diamond (carbon), Mo in an interstitial position, uncharged defects, concentration 1×10^20 cm^-3
functional: HSE06 (partly with r2SCAN force constants) + T-matrix and Boltzmann transport
remark: the same calculation in r2SCAN missed its lab check; from a small supercell, whose images affect the defect strongly
LTC at 300 K with the defect modelled as massless and altering only the interatomic force constants: 866 W/(m K)

alpha-Ga2O3 in R-3c, As on Ga's site, charge +2, no free-carrier scattering, 1e20 defects/cm³
functional: r2SCAN + T-matrix and Boltzmann transport
remark: this method missed its lab check on dopants that give free carriers; the defect's scattering is probably a little low
in-plane (⊥ c) lattice thermal conductivity at 300 K: 15.1 W/(m K)
κph(300 K) along c: 16.0 W/(m K)

indium phosphide (InP), As substitutional on P, uncharged defects, concentration 1×10^20 cm^-3
functional: PBEsol (partly with r2SCAN force constants) + T-matrix and Boltzmann transport
remark: the same calculation in r2SCAN missed its lab check
LTC at 300 K with a 20 nm boundary MFP: 4.28 W/(m K)
LTC at 300 K with a 100 nm boundary MFP: 10.3 W/(m K)
LTC at 300 K with a 1000 nm boundary MFP: 22.1 W/(m K)

4H-silicon carbide, Mg substitutional on C, 4H, C k site, charge state +2, 2 unpaired electrons, off-site Mg, free-carrier scattering neglected, directionally averaged
functional: r2SCAN + T-matrix and Boltzmann transport
remark: this method missed its lab check on dopants that give free carriers; the defect's scattering is probably a little low; leaves out scattering by the defect's spin or reorientation; may not be converged in the phonon mesh; rough, as it's largely extrapolated to long waves
lattice part of the thermal conductivity at 300 K with 1 × 10²¹ defects per cm³: 59.9 W/(m K)

indium arsenide (InAs), Hf substitutional on In, q = +1, without phonon-carrier scattering
functional: r2SCAN + T-matrix and Boltzmann transport
remark: this method missed its lab check on dopants that give free carriers; the defect's scattering is probably a little low; the host's gap nearly or wholly closes in this functional
lattice thermal conductivity at 300 K for a defect concentration of 1 × 10¹⁷ cm⁻³: 24.2 W/(m K)
kL (300 K, defect conc. 1e18 cm⁻³): 24.0 W/(m K)
lattice thermal conductivity (LTC) with 1 × 10^19 defects/cm^3 at T = 300 K: 22.7 W/(m K)
lattice heat conductivity for 1 × 10²⁰ defects per cubic centimetre at 300 K: 16.2 W/(m K)
lattice part of the thermal conductivity at 300 K with 1 × 10²¹ defects per cm³: 7.43 W/(m K)

rhombohedral indium gallium zinc oxide (ZnInGaO4) in R3m, Ca substitutional on Ga, ordered host, defect charge -1, defect density 1E20/cm³, carrier scattering of phonons omitted, direction-averaged
functional: HSE06 (partly with r2SCAN force constants) + T-matrix and Boltzmann transport
remark: the same calculation in r2SCAN missed its lab check on dopants that give free carriers; the defect's scattering is probably a little low; the real, disordered material conducts heat much less well
κL (300 K, defect IFC perturbation only): 22.4 W/(m K)

beta-silicon nitride, Sc substitutional on Si, defects of charge -1, no scattering by free electrons or holes, mean over crystal directions
functional: HSE06 (partly with r2SCAN force constants) + T-matrix and Boltzmann transport
remark: the same calculation in r2SCAN missed its lab check on dopants that give free carriers; the defect's scattering is probably a little low; this method makes the pure crystal's conductivity far too high
lattice thermal conductivity at 300 K for a defect concentration of 1 × 10¹⁷ cm⁻³: 204 W/(m K)
kL (300 K, defect conc. 1e18 cm⁻³): 198 W/(m K)
lattice thermal conductivity (LTC) with 1 × 10^19 defects/cm^3 at T = 300 K: 161 W/(m K)
lattice heat conductivity for 1 × 10²⁰ defects per cubic centimetre at 300 K: 81.2 W/(m K)

bixbyite indium(III) oxide in Ia-3, Mg substitutional on In, -1 charge state on the C2 indium site, excluding phonon scattering by free carriers
functional: HSE06 (partly with r2SCAN force constants) + T-matrix and Boltzmann transport
remark: the same calculation in r2SCAN missed its lab check on dopants that give free carriers; the defect's scattering is probably a little low
lattice thermal conductivity at 300 K for a defect concentration of 1 × 10¹⁷ cm⁻³: 12.8 W/(m K)
kL (300 K, defect conc. 1e18 cm⁻³): 12.7 W/(m K)
lattice thermal conductivity (LTC) with 1 × 10^19 defects/cm^3 at T = 300 K: 12.7 W/(m K)
lattice heat conductivity for 1 × 10²⁰ defects per cubic centimetre at 300 K: 12.2 W/(m K)
lattice part of the thermal conductivity at 300 K with 1 × 10²¹ defects per cm³: 9.52 W/(m K)

rutile germania, N substitutional on O, charge state 0, 1 unpaired electron, isotropic average
functional: HSE06 (partly with r2SCAN force constants) + T-matrix and Boltzmann transport
remark: the same calculation in r2SCAN missed its lab check; leaves out scattering by the defect's spin or reorientation
lattice thermal conductivity at 300 K for a defect concentration of 1 × 10¹⁷ cm⁻³: 52.5 W/(m K)
kL (300 K, defect conc. 1e18 cm⁻³): 52.4 W/(m K)
lattice thermal conductivity (LTC) with 1 × 10^19 defects/cm^3 at T = 300 K: 52.3 W/(m K)
lattice heat conductivity for 1 × 10²⁰ defects per cubic centimetre at 300 K: 51.2 W/(m K)
lattice part of the thermal conductivity at 300 K with 1 × 10²¹ defects per cm³: 43.8 W/(m K)

BN in F-43m, Be on B's site, charge -1, no free-carrier scattering
functional: PBEsol (partly with r2SCAN force constants) + T-matrix and Boltzmann transport
remark: the same calculation in r2SCAN missed its lab check on dopants that give free carriers; the defect's scattering is probably a little low
lattice thermal conductivity at 300 K for a defect concentration of 1 × 10¹⁷ cm⁻³: 869 W/(m K)
kL (300 K, defect conc. 1e18 cm⁻³): 867 W/(m K)
lattice thermal conductivity (LTC) with 1 × 10^19 defects/cm^3 at T = 300 K: 853 W/(m K)
lattice heat conductivity for 1 × 10²⁰ defects per cubic centimetre at 300 K: 743 W/(m K)
lattice part of the thermal conductivity at 300 K with 1 × 10²¹ defects per cm³: 431 W/(m K)

monoclinic HfO2 in P21/c, N on O's site, threefold O site, charge -1, no free-carrier scattering, 1e20 defects/cm³, averaged over directions
functional: r2SCAN + T-matrix and Boltzmann transport
remark: this method missed its lab check on dopants that give free carriers; the host's anharmonic force constants fit less well than usual
LTC at 300 K with the defect modelled solely by its mass difference ΔM: 13.0 W/(m K)

gallium antimonide (GaSb), F substitutional on Sb, charge state 0, optimized geometry with off-center F, similar to an interstitial-vacancy complex
functional: r2SCAN + T-matrix and Boltzmann transport
remark: this method missed its lab check
lattice thermal conductivity at 300 K for a defect concentration of 1 × 10¹⁷ cm⁻³: 36.1 W/(m K)
kL (300 K, defect conc. 1e18 cm⁻³): 35.0 W/(m K)
lattice thermal conductivity (LTC) with 1 × 10^19 defects/cm^3 at T = 300 K: 27.6 W/(m K)
lattice heat conductivity for 1 × 10²⁰ defects per cubic centimetre at 300 K: 12.5 W/(m K)
lattice part of the thermal conductivity at 300 K with 1 × 10²¹ defects per cm³: 4.06 W/(m K)

magnesium oxide (MgO), B substitutional on Mg, neutral, off-center B, 1 unpaired electron
functional: PBEsol (partly with r2SCAN force constants) + T-matrix and Boltzmann transport
remark: the same calculation in r2SCAN missed its lab check; leaves out scattering by the defect's spin or reorientation
lattice thermal conductivity at 300 K for a defect concentration of 1 × 10¹⁷ cm⁻³: 54.2 W/(m K)
kL (300 K, defect conc. 1e18 cm⁻³): 54.0 W/(m K)
lattice thermal conductivity (LTC) with 1 × 10^19 defects/cm^3 at T = 300 K: 51.9 W/(m K)
lattice heat conductivity for 1 × 10²⁰ defects per cubic centimetre at 300 K: 39.7 W/(m K)
lattice part of the thermal conductivity at 300 K with 1 × 10²¹ defects per cm³: 20.3 W/(m K)

silicon (Si), substitutional Mo dopant, defect conc. 1E20/cm³, zero charge, 2 unpaired e⁻
functional: r2SCAN + T-matrix and Boltzmann transport
remark: this method missed its lab check; leaves out scattering by the defect's spin or reorientation
LTC at 300 K with the defect modelled solely by its mass difference ΔM: 87.1 W/(m K)
κL (300 K, defect IFC perturbation only): 101 W/(m K)

zinc-blende GaP in F-43m, Hf on Ga's site, charge +1, no free-carrier scattering, 1e20 defects/cm³
functional: PBEsol (partly with r2SCAN force constants) + T-matrix and Boltzmann transport
remark: the same calculation in r2SCAN missed its lab check on dopants that give free carriers; from a small supercell, whose images affect the defect strongly
LTC at 300 K with the defect modelled solely by its mass difference ΔM: 36.4 W/(m K)

rutile tin dioxide in P42/mnm, C substitutional on Sn, charge state 0, off-center C resembling a vacancy-interstitial pair, directional average
functional: PBEsol (partly with r2SCAN force constants) + T-matrix and Boltzmann transport
remark: the same calculation in r2SCAN missed its lab check
lattice thermal conductivity at 300 K for a defect concentration of 1 × 10¹⁷ cm⁻³: 38.3 W/(m K)
kL (300 K, defect conc. 1e18 cm⁻³): 37.8 W/(m K)
lattice thermal conductivity (LTC) with 1 × 10^19 defects/cm^3 at T = 300 K: 33.8 W/(m K)
lattice heat conductivity for 1 × 10²⁰ defects per cubic centimetre at 300 K: 20.1 W/(m K)
lattice part of the thermal conductivity at 300 K with 1 × 10²¹ defects per cm³: 7.52 W/(m K)